First-principles data

a (112̄0)-oriented CuAu₃ surface [R3̄m, No. 166] (d_slab = 8.5 Å) was studied in GGA-PBEsol, where its workfunction equals 5.0 eV. Within HSE06, indium-site magnesium in InRhIrTi [I4̄m2, No. 119] (sublattice concentration 1/8) is found to have an energy of substitution of -0.2 eV. Silicon-site phosphorus (site 1 of 5) in Ti₃Si₅C₈ [P3m1, No. 156] (20% P substitution) was studied in GGA-PBEsol (remark: doubtful), where its total spin magnetic moment of the cell equals 0.163 μ_B and its largest local magnetic moment (spin contribution) equals 0.044 μ_B. a (101̄0)-oriented Al₃CuNi₂Y₃ surface [P6̄2m, No. 189] (d_slab = 6.0 Å) was studied in GGA-PBEsol, where its workfunction equals 3.0 eV. Within r²SCAN, a neutral platinum antisite on the silicon site in PtYSi [Pnma, No. 62] (24-atom cell, chemical potentials of the pure elements) is found to have an E_f of 0.3 eV. A sheet of SbSeCl [C2/m, No. 12] (1-layer slab) was studied in r2SCAN+D3(BJ), where its directional harmonic mean hole mass ⟨1/m_h*⟩⁻¹ equals 0.759 m_0. a (001)-oriented Ga₂Pt₄Ca₃ surface [C2/m, No. 12] (d_slab = 16.9 Å) was studied in LDA (remark: doubtful), where its DOS within ~0.2 eV of E_F equals 0.436 states/eV per atom. Within r²SCAN, a (112̄0)-oriented VTiC₂ surface [P6₃/mmc, No. 194] (d_slab = 7.4 Å) is found to have a mean nearest-neighbor separation of 1.938 Å, a slab thickness between the outermost nuclei of 6.124 Å and a min. internuclear distance of 1.524 Å. Within LDA, a (112̄0)-oriented Al₄Ni₂IrRu surface [R3̄m, No. 166] (d_slab = 10.4 Å) (remark: doubtful) is found to have a DOS within ~0.2 eV of E_F of 0.446 states/eV per atom. Within r²SCAN, MnRb₂F₄ [C2/m, No. 12] is found to have a largest local magnetic moment (spin contribution) of 4.577 μ_B. a (001)-oriented MoGaO₄F surface [P4/nmm, No. 129] (d_slab = 8.0 Å) was studied in HSE06, where its theoretical direct gap E_g,dir equals 4.728 eV. Within revTPSS, a neutral sulfur antisite on the tin site (next to 4 S and 2 Se) in Sn₄S₃Se₄Te [Pm, No. 6] (24-atom cell, chemical potentials of the pure elements) (remark: doubtful: it includes the strain energy of another functional's geometry) is found to have an E_f of 3.0 eV. CaYO4 [Cm] was studied in r²SCAN, where its atomic volume equals 13 Å3/atom. a (110)-oriented MoZnO₄ surface [P2/c, No. 13] (d_slab = 10.8 Å) was studied in HISS, where its electron affinity (EA) equals 5.3 eV. Within r2SCAN+rVV10, Al substituting for Co in Sc4IrCo2 [R-3m] (1 in 8) is found to have an energy of substitution of -0.6 eV. NbCrGaC [P63mc] was studied in r²SCAN, where its DOS within ~0.4 eV of E_F equals 0.625 states/eV per atom.